Calculations on a nanosheet of GeSnO2 with DFT-PBEsol yield a valence band maximum below the vacuum level of 5.00 eV.